Simulation summary

a learned potential, which relaxed it where DFT didn't run on NaCuTiF7 [C2221] finished: MLFF-relaxed volume = 12.27 A^3/atom, formation energy of the structure optimised solely with a machine-learnt potential = -2.916 eV per atom, energy relative to competing phases after MLIP-only relaxation = 35 meV per atom
a learned potential, which relaxed it where DFT didn't run on RbLiHf2O5 [Cm] finished: MLFF-relaxed volume = 16.54 A^3/atom, formation energy of the structure optimised solely with a machine-learnt potential = -3.196 eV per atom, energy relative to competing phases after MLIP-only relaxation = 79 meV per atom
a learned potential, which relaxed it where DFT didn't run on Tl2MnSe4 [I-42d] finished: MLFF-relaxed volume = 28.47 A^3/atom, formation energy of the structure optimised solely with a machine-learnt potential = -0.324 eV per atom, energy relative to competing phases after MLIP-only relaxation = 155 meV per atom
the learned potential PET-MAD, at its own relaxed structure and not DFT's run on RePt3 [R-3m] finished: MLFF-relaxed volume = 15.12 A^3/atom, formation energy of the structure optimised solely with a machine-learnt potential = -0.034 eV per atom, energy relative to competing phases after MLIP-only relaxation = 62 meV per atom
the learned potential PET-OMATPES, at its own relaxed structure and not DFT's run on Ni2Mo5Se13 [P-6m2] finished: MLFF-relaxed volume = 20.92 A^3/atom, formation energy of the structure optimised solely with a machine-learnt potential = -0.608 eV per atom, energy relative to competing phases after MLIP-only relaxation = 41 meV per atom
a learned potential, which relaxed it where DFT didn't run on PdPtBi [Pnma] finished: MLFF-relaxed volume = 18.17 A^3/atom, formation energy of the structure optimised solely with a machine-learnt potential = -0.121 eV per atom, energy relative to competing phases after MLIP-only relaxation = 79 meV per atom
the learned potential PET-MAD, at its own relaxed structure and not DFT's run on CaOs2N4 [P-1] finished: MLFF-relaxed volume = 11.87 A^3/atom, formation energy of the structure optimised solely with a machine-learnt potential = -0.036 eV per atom, energy relative to competing phases after MLIP-only relaxation = 255 meV per atom
a learned potential, which relaxed it where DFT didn't run on NaWO2N [P4mm] finished: MLFF-relaxed volume = 12.36 A^3/atom, formation energy of the structure optimised solely with a machine-learnt potential = -1.595 eV per atom, energy relative to competing phases after MLIP-only relaxation = 116 meV per atom
the learned potential PET-OMATPES, at its own relaxed structure and not DFT's run on CuNiSO5 [C2/c] finished: MLFF-relaxed volume = 10.73 A^3/atom, formation energy of the structure optimised solely with a machine-learnt potential = -1.175 eV per atom, energy relative to competing phases after MLIP-only relaxation = 57 meV per atom
a learned potential, which relaxed it where DFT didn't run on Cr3RuO6F2 [P-3m1] finished: MLFF-relaxed volume = 9.86 A^3/atom, formation energy of the structure optimised solely with a machine-learnt potential = -1.871 eV per atom, energy relative to competing phases after MLIP-only relaxation = 198 meV per atom
the learned potential PET-OMATPES, at its own relaxed structure and not DFT's run on NaTaNi2Sb2 [R3m] finished: MLFF-relaxed volume = 18.69 A^3/atom, formation energy of the structure optimised solely with a machine-learnt potential = -0.319 eV per atom, energy relative to competing phases after MLIP-only relaxation = 33 meV per atom
the learned potential PET-MAD, at its own relaxed structure and not DFT's run on NaBrCl2 [C2/m] finished: MLFF-relaxed volume = 28.42 A^3/atom, formation energy of the structure optimised solely with a machine-learnt potential = -1.075 eV per atom, energy relative to competing phases after MLIP-only relaxation = 17 meV per atom
a learned potential, which relaxed it where DFT didn't run on V2N3 [P-3m1] finished: MLFF-relaxed volume = 8.90 A^3/atom, formation energy of the structure optimised solely with a machine-learnt potential = -0.325 eV per atom, energy relative to competing phases after MLIP-only relaxation = 642 meV per atom
the learned potential PET-OMATPES, at its own relaxed structure and not DFT's run on Zr2VH5 [Imm2] finished: MLFF-relaxed volume = 8.94 A^3/atom, formation energy of the structure optimised solely with a machine-learnt potential = -0.459 eV per atom, energy relative to competing phases after MLIP-only relaxation = 69 meV per atom
a learned potential, which relaxed it where DFT didn't run on ZrNbN3 [Pmm2] finished: MLFF-relaxed volume = 10.86 A^3/atom, formation energy of the structure optimised solely with a machine-learnt potential = -1.100 eV per atom, energy relative to competing phases after MLIP-only relaxation = 217 meV per atom
the learned potential PET-OMATPES, at its own relaxed structure and not DFT's run on CoZrI5F [Pma2] finished: MLFF-relaxed volume = 46.75 A^3/atom, formation energy of the structure optimised solely with a machine-learnt potential = -1.175 eV per atom, energy relative to competing phases after MLIP-only relaxation = 79 meV per atom
the learned potential PET-MAD, at its own relaxed structure and not DFT's run on AgNO3 [Pnma] finished: MLFF-relaxed volume = 12.96 A^3/atom, formation energy of the structure optimised solely with a machine-learnt potential = -0.271 eV per atom, energy relative to competing phases after MLIP-only relaxation = 25 meV per atom
the learned potential PET-MAD, at its own relaxed structure and not DFT's run on Y2MgRu2H12 [R3m] finished: MLFF-relaxed volume = 9.67 A^3/atom, formation energy of the structure optimised solely with a machine-learnt potential = -0.576 eV per atom, energy relative to competing phases after MLIP-only relaxation = -125 meV per atom
a learned potential, which relaxed it where DFT didn't run on Na2NiF5 [P4/m] finished: MLFF-relaxed volume = 13.84 A^3/atom, formation energy of the structure optimised solely with a machine-learnt potential = -2.388 eV per atom, energy relative to competing phases after MLIP-only relaxation = 86 meV per atom
a learned potential, which relaxed it where DFT didn't run on KMgFe4As4 [P4/mmm] finished: MLFF-relaxed volume = 17.42 A^3/atom, formation energy of the structure optimised solely with a machine-learnt potential = -0.240 eV per atom, energy relative to competing phases after MLIP-only relaxation = 135 meV per atom
a learned potential, which relaxed it where DFT didn't run on Li4MnOsN4 [P-4m2] finished: MLFF-relaxed volume = 10.70 A^3/atom, formation energy of the structure optimised solely with a machine-learnt potential = -0.223 eV per atom, energy relative to competing phases after MLIP-only relaxation = 210 meV per atom
the learned potential PET-OMATPES, at its own relaxed structure and not DFT's run on YbAuAs [F-43m] finished: MLFF-relaxed volume = 22.95 A^3/atom, formation energy of the structure optimised solely with a machine-learnt potential = -0.853 eV per atom, energy relative to competing phases after MLIP-only relaxation = 120 meV per atom
a learned potential, which relaxed it where DFT didn't run on Li2FeSe2 [Ibam] finished: MLFF-relaxed volume = 18.39 A^3/atom, formation energy of the structure optimised solely with a machine-learnt potential = -0.962 eV per atom, energy relative to competing phases after MLIP-only relaxation = 36 meV per atom
a learned potential, which relaxed it where DFT didn't run on Fe12SnN4 [Im-3] finished: MLFF-relaxed volume = 11.01 A^3/atom, formation energy of the structure optimised solely with a machine-learnt potential = 0.091 eV per atom, energy relative to competing phases after MLIP-only relaxation = 122 meV per atom
the learned potential PET-OMATPES, at its own relaxed structure and not DFT's run on CsCrO2 [I-42d] finished: MLFF-relaxed volume = 18.33 A^3/atom, formation energy of the structure optimised solely with a machine-learnt potential = -1.944 eV per atom, energy relative to competing phases after MLIP-only relaxation = 96 meV per atom
the learned potential PET-OMATPES, at its own relaxed structure and not DFT's run on U2Hf5N5 [I4/mmm] finished: MLFF-relaxed volume = 13.11 A^3/atom, formation energy of the structure optimised solely with a machine-learnt potential = -1.520 eV per atom, energy relative to competing phases after MLIP-only relaxation = 117 meV per atom
a learned potential, which relaxed it where DFT didn't run on Mg5Ni3Mn4O7 [P4/mmm] finished: MLFF-relaxed volume = 10.34 A^3/atom, formation energy of the structure optimised solely with a machine-learnt potential = -2.049 eV per atom, energy relative to competing phases after MLIP-only relaxation = 70 meV per atom
a learned potential, which relaxed it where DFT didn't run on KNiCoF6 [P4mm] finished: MLFF-relaxed volume = 13.35 A^3/atom, formation energy of the structure optimised solely with a machine-learnt potential = -2.369 eV per atom, energy relative to competing phases after MLIP-only relaxation = 55 meV per atom
a learned potential, which relaxed it where DFT didn't run on Y2SbH3 [P-3m1] finished: MLFF-relaxed volume = 14.84 A^3/atom, formation energy of the structure optimised solely with a machine-learnt potential = -0.833 eV per atom, energy relative to competing phases after MLIP-only relaxation = 73 meV per atom
a learned potential, which relaxed it where DFT didn't run on NaLaVO4 [P4/nmm] finished: MLFF-relaxed volume = 12.68 A^3/atom, formation energy of the structure optimised solely with a machine-learnt potential = -2.944 eV per atom, energy relative to competing phases after MLIP-only relaxation = 25 meV per atom
the learned potential PET-MAD, at its own relaxed structure and not DFT's run on Cs2Mo4Se9 [R3m] finished: MLFF-relaxed volume = 26.92 A^3/atom, formation energy of the structure optimised solely with a machine-learnt potential = -0.822 eV per atom, energy relative to competing phases after MLIP-only relaxation = 72 meV per atom
the learned potential PET-MAD, at its own relaxed structure and not DFT's run on Cs2Mo3Se7 [P321] finished: MLFF-relaxed volume = 31.74 A^3/atom, formation energy of the structure optimised solely with a machine-learnt potential = -0.885 eV per atom, energy relative to competing phases after MLIP-only relaxation = 45 meV per atom